DFT results

Task: estimate the RPA on RPBE's orbitals, for r2SCAN+rVV10's lowest face result for TaWN in P4/nmm.
Answer: surface energy γ (RPA) 1.86 J m⁻²